Calculated properties

| Compound | Case | Theory | Remark | Initial-state O 1s core-level shift (CLS) from the mean O binding energy in the defect-free film [eV] | O 1s binding energy shift without final-state effects, relative to the same atom in the absence of the defect [eV] |
|---|---|---|---|---|---|
| non-crystalline InGaZnO4 | O atom (bonded to 3 In and 1 Ga; to 2 In and 1 Ga without the defect; 3.98 Å from the defect) at an O vacancy (charge +2; the missing O was bonded to 1 Ga and 2 Zn; nearest metals Zn at 2.2 Å, Ga at 2.5 Å, Zn at 2.8 Å, Ga at 3.1 Å and Ga at 3.5 Å) | DFT-r2SCAN | not checked against measurements; a learned potential made the glass; without the cell's charged background, about 0.2 eV higher per unit of positive charge; with the core hole its sign may differ | 0.24 | 0.31 |